Calculated properties

With r²SCAN+rVV10, we obtain for Al6Ge5 [R-3c] an incompressibility of 76 GPa.
With r2SCAN meta-GGA, we obtain for Ca2RuGe2 [C2/m] an incompressibility of 65 GPa.
Calculations on Fe4H4Li12O32P7Ta [P1] with r²SCAN+U yield an incompressibility of 74 GPa.
With r2SCAN meta-GGA, we obtain for O5Y2Zr [C2/c] an incompressibility of 139 GPa.
With r2SCAN meta-GGA, we obtain for Al5LiO8 [P4332] an incompressibility of 214 GPa.
Calculations on O6Sr3Ta [P21/c] with r²SCAN+rVV10 yield an incompressibility of 110 GPa.
Calculations on Bi6O12Sb [R-3] with DFT (PBEsol) yield an incompressibility of 114 GPa.
With r²SCAN+rVV10, we obtain for ordered Mg0.25Hg0.5Cd0.25Se [I-42m] an incompressibility of 52 GPa.
With r²SCAN+rVV10, we obtain for BaYAgSe3 [Cmcm] an incompressibility of 51 GPa.
Calculations on As2NbTi3 [I4mm] with r2SCAN meta-GGA yield an incompressibility of 158 GPa.
Calculations on SrNiGe2 [Cmcm] with r2SCAN meta-GGA yield an incompressibility of 77 GPa.
Calculations on Hf4GaP [P4/mcc] with r²SCAN+rVV10 yield an incompressibility of 145 GPa.
Calculations on SnTe2Y3 [C2/c] with r²SCAN+rVV10 yield an incompressibility of 63 GPa.
With r²SCAN+U, we obtain for HfZr7Mo8O32 [I-42m] an incompressibility of 271 GPa.
Calculations on Cd2P2Se6 [C2/m] with r²SCAN+rVV10 yield an incompressibility of 28 GPa.
Calculations on AlMg8 [C2/m] with r²SCAN+rVV10 yield an incompressibility of 43 GPa.
With r²SCAN+rVV10, we obtain for CdCuGaS3 [P-4] an incompressibility of 79 GPa.
Calculations on CuS3ScSr [Cmcm] with r2SCAN meta-GGA yield an incompressibility of 67 GPa.
With r²SCAN+rVV10, we obtain for double perovskite La2MgO6Sn an incompressibility of 152 GPa.
Calculations on I2La2Tl [R-3m] with r²SCAN+rVV10 yield an incompressibility of 22 GPa.
Calculations on La4Pd3Cu [Pmm2] with r2SCAN meta-GGA yield an incompressibility of 64 GPa.
Calculations on Cr3B4 [Immm] with r2SCAN meta-GGA yield an incompressibility of 215 GPa.
With r2SCAN meta-GGA, we obtain for O12Ru4Sr3 [I4/mmm] an incompressibility of 174 GPa.
Calculations on Cu2InSr2 [Immm] with r²SCAN+rVV10 yield an incompressibility of 44 GPa.
Calculations on CuMg2InSe4 [Cm] with r²SCAN+rVV10 yield an incompressibility of 55 GPa.
With r²SCAN+rVV10, we obtain for AgCd2InS2Se2 [Cm] an incompressibility of 54 GPa.
Calculations on α-quartz beryllium difluoride [P3121] with r²SCAN+rVV10 yield an incompressibility of 29 GPa. As measured, BeF2 (amorphous) has a bulk modulus of 19 GPa (adiabatic).
Calculations on Ga5LaNi2 [Immm] with r2SCAN meta-GGA yield an incompressibility of 100 GPa.
With r2SCAN meta-GGA, we obtain for Hf2MoIn [P4/mmm] an incompressibility of 132 GPa.
Calculations on CoInLa4 [C2/m] with DFT-LDA yield an incompressibility of 46 GPa.
Calculations on Co8Ga3GeZn4 [C2/m] with r2SCAN meta-GGA yield an incompressibility of 149 GPa.
With r²SCAN+rVV10, we obtain for Nb21S8 [I4/m] an incompressibility of 197 GPa.